DFT results

## model SiOCH: methylated a-SiO₂, 2.8 Si-CH₃ nm⁻², 1.4 OH nm⁻², reaction OH* + PhCOOH → C7H5O2* + H2O (PhCOOH = benzoic acid), supercell area of 1.45 nm²
HSE06-D3(BJ)//r²SCAN+rVV10 results
remark: r2SCAN+rVV10 missed its lab check on barriers; one patch of a glass that a learned potential made; the slab may have a lower form
activation energy from the adsorbed state: 1.11 eV
transition-state level, with the zero of energy at the separated reactants: 0.17 eV

## amorphous InGaZnO_x (In/Ga/Zn molar ratio 1/2/1), O atom (bonded to 1 Ga and 2 Zn; 2.35 Å from the defect) at an O vacancy (charge 0; the missing O was bonded to 1 In and 2 Ga; nearest metals Ga at 1.4 Å, In at 1.7 Å, Ga at 2.9 Å, Zn at 3.3 Å and Ga at 3.4 Å)
r²SCAN results
remark: such values missed their lab check; a learned potential made the glass
C_Q (e²qQ/h) of ¹⁷O: -3.25 MHz
EFG tensor asymmetry: 0.83

## amorphous InGaZnO_x (In/Ga/Zn molar ratio 1/3/6), O atom (bonded to 1 In, 1 Ga and 1 Zn; to 1 In, 1 Ga and 2 Zn without the defect; 2.74 Å from the defect) at interstitial H (charge -1; as a hydroxyl; nearest metals Ga at 2.3 Å, Zn at 2.4 Å, Zn at 2.7 Å, Zn at 2.8 Å and In at 3.0 Å)
r²SCAN results
remark: not checked against measurements; a learned potential made the glass; metals trap two of the electrons, and in HSE06 such forms are almost never as stable as charge +1; without the cell's charged background, about 0.2 eV higher per unit of positive charge; with the core hole its sign may differ
initial-state O 1s core-level binding energy shift relative to the O average in the defect-free film: 0.06 eV
defect-induced initial-state shift in the O 1s binding energy of the same atom: 0.13 eV

## H-terminated Ge(110), reaction Ge2H6(g) + H* → GeH3* + GeH4(g) (exchange with a surface group; the molecule's Ge atom gives one of its own H atoms to the leaving group, and takes the surface's) at a surface Ge atom, surface supercell of 1.36 nm²
RPBE//r²SCAN+rVV10 results
remark: not checked against measurements
activation barrier relative to the adsorbed state: 1.40 eV
ΔE‡ measured from the infinitely separated reactants: 1.56 eV
Ea,rev (from adsorbed products): 1.41 eV
effective energy barrier including the desorption step (largest climb from any state to any later state): 1.56 eV

## gas-phase bond fission of MoBr₂(CO)₄ yielding MoBr(CO)₄ + Br
r²SCAN-D4//ωB97X-D3(BJ) results
remark: not checked against measurements
bond dissociation energy at 0 K: 2.50 eV

## monoclinic hafnia, defect pair of C at the O position and F at the O position (CO–FO), charge +2, spin 1/2, on the O site with 3 Hf at a mean 2.08 Å and the O site with 3 Hf at a mean 2.08 Å, about C1 symmetry, nucleus: O with 3 Hf at 2.05 to 2.13 Å, 2.77 Å from the atom with the most spin
r²SCAN on HSE06 geometries results
remark: in a test radical the isotropic part was over 25% off the all-electron value
a_iso(¹⁷O): -8.16 MHz
uniaxial hyperfine constant b of the oxygen-17 nucleus (A∥ = a + 2b): -3.75 MHz

## gaseous TeO2Cl, name: chlorodioxotellurium
PBE0-D3(BJ)//ωB97X-D3(BJ) results
remark: not checked against measurements
IE_v: 10.64 eV
IP_ad (cation rearranges during geometry optimization): 9.57 eV
EA_v: 3.97 eV
VDE of the anion: 4.45 eV

## SiH₂(NiPr₂)⁺ → SiH(NiPr₂)⁺ + H (gas phase)
ωB97M-V//ωB97X-D3(BJ) results
remark: not checked against measurements
energy change on dissociation at 0 K: 3.86 eV